Formula	Space group	Case	Functional	Remark	Result
Tb3NS3	Pnma	start: r²SCAN	GW (G₀W₀@r2SCAN)	4f levels left out	calculated band gap 2.69 eV
Pd2InAl	P4/mmm	-	r²SCAN	-	atomic volume 15.8 Å3/atom
Zr2SiAs3	Pmn21	-	r²SCAN	-	atomic volume 18.6 Å3/atom
Nb2Se2S	P21/m	(10-1) facet	r2SCAN+rVV10	-	workfunction 4.79 eV
α-SrSiO3	C2/c	-	r²SCAN	-	elongation of the Wulff shape 1.44; equilibrium crystal shape (ECS) flatness 1.13; percentage of total facet area from the dominant form in the equilibrium morphology 27 %; mean surface energy of the equilibrium morphology 0.85 J/m²; 5 nm particle formation energy -3.163 eV atom⁻¹
PZT 50/50 (Pb2ZrTiO6)	I4mm	-	HSE06	-	smallest vertical energy difference, up to 5 eV, between the electron band and the next band near the conduction band edge in HSE06 0.32 eV
Hg2CdO2(SO4)	P-1	-	r2SCAN+rVV10	-	mass density 7.40 g/cm^3; signed distance to the hull of all other phases (positive above) -22 meV per atom; cohesive energy 3.45 eV atom⁻¹
HfCuGeAs	P4/nmm	(001) facet	the study of adsorption in HSE06 (starting from r2SCAN's structures)	on one of two sides that nearly tie	ΔE_H* (HSE06) -0.55 eV
GaSiTe	R-3m	-	G₀W₀@r2SCAN (with r2SCAN's spin-orbit coupling added)	-	calculated minimum direct band gap (G0W0+SOC) 1.84 eV; calculated difference between the direct and fundamental band gaps (G0W0+SOC) 0.45 eV
RhCd2	P4/mmm	-	r2SCAN+rVV10	-	shear modulus G 47 GPa; elastic modulus (E) 123 GPa
Ag2AuBr6	P21/c	-	r2SCAN+rVV10	-	ΔE_f -0.28 eV atom⁻¹
CoSn3Ge8Te12	P1	-	r²SCAN	-	atomic volume 29.1 Å3/atom
HgGeTe	P3m1	-	HSE06+D3	-	magnetization M 0.00 μ_B/atom
Sb3AsTe6	P21/m	point defect Cl_i	r2SCAN+rVV10, against HSE06's band edges	-	donor ionisation energy (E_C − E_D) 0.32 eV; acceptor level above the VBM 0.03 eV; depth of the defect's deepest level from the nearer band edge 0.03 eV
MgB9N	R-3m	-	r²SCAN	-	ΔE_f -0.43 eV atom⁻¹
SiCH4Br	Pbca	-	HSE06	-	ΔE_f -0.28 eV atom⁻¹